{"compound": "Mg2GeSiO6", "space_group": "R3", "system": "Ga substituting for Ge, 1 in 4", "method": "PBE", "net spin moment of the cell [μB]": 1, "largest spin moment on one atom [μB]": 0.105}
{"compound": "Ge3 N8 Si2 Sn1", "space_group": "Pm", "system": "carbon replacing nitrogen (site 1 of 8), x_C = 6.25%", "method": "r2SCAN", "net spin moment of the cell [μB]": 1, "largest spin moment on one atom [μB]": 0.403}
{"compound": "Cd1 Mg3 O4", "space_group": "Pm-3m", "system": "neutral magnesium monovacancy, simulation box of 32 atoms", "method": "PBEsol", "net spin moment of the cell [μB]": 0.068, "largest spin moment on one atom [μB]": 0.004}
{"compound": "WMoO6", "space_group": "P4/n", "system": "N substituting for O (next to 1 Mo), 4.17% N", "method": "PBE", "net spin moment of the cell [μB]": 1, "largest spin moment on one atom [μB]": 0.322}
{"compound": "Ge5 N8 Si1", "space_group": "Pm", "system": "aluminum replacing germanium (site 5 of 5), 1 out of 10", "method": "r2SCAN", "net spin moment of the cell [μB]": 0.998, "largest spin moment on one atom [μB]": 0.270}
{"compound": "Ge1 O4 Si1", "space_group": "C222₁", "system": "phosphorus replacing oxygen (site 1 of 2), 1 out of 16", "method": "PBE", "net spin moment of the cell [μB]": 1, "largest spin moment on one atom [μB]": 0.382}
{"compound": "As1 K3", "space_group": "P6₃/mmc", "system": "selenium replacing arsenic, 1 out of 6", "method": "SCAN", "remark": "doubtful: the moment doesn't fit the electron count, so bands are partly filled on this k-mesh", "net spin moment of the cell [μB]": 0.750, "largest spin moment on one atom [μB]": 0.018}
{"compound": "wurtzite LiBr", "system": "neutral bromine self-interstitial, simulation box of 36 atoms", "method": "PBEsol", "net spin moment of the cell [μB]": 1, "largest spin moment on one atom [μB]": 0.294}
{"compound": "InGaAl2O6", "space_group": "Cm", "system": "Pb substituting for In, 1 in 4", "method": "LDA", "net spin moment of the cell [μB]": 0.926, "largest spin moment on one atom [μB]": 0.412}
{"compound": "Bi1 Li3", "space_group": "P6₃/mmc", "system": "neutral bismuth monovacancy, simulation box of 24 atoms", "method": "PBEsol", "remark": "doubtful: the moment doesn't fit the electron count, so bands are partly filled on this k-mesh", "net spin moment of the cell [μB]": 0.778, "largest spin moment on one atom [μB]": 0.010}
{"compound": "4H-ZnS", "space_group": "P6₃mc", "system": "indium replacing zinc (site 2 of 2), x_In = 6.25%", "method": "r²SCAN+D3(BJ)", "remark": "doubtful: the moment doesn't fit the electron count, so bands are partly filled on this k-mesh", "net spin moment of the cell [μB]": 0.688, "largest spin moment on one atom [μB]": 0.128}
{"compound": "monoclinic ZrO₂", "space_group": "P2₁/c", "system": "neutral zirconium monovacancy, simulation box of 24 atoms", "method": "PBEsol", "net spin moment of the cell [μB]": 4, "largest spin moment on one atom [μB]": 0.713}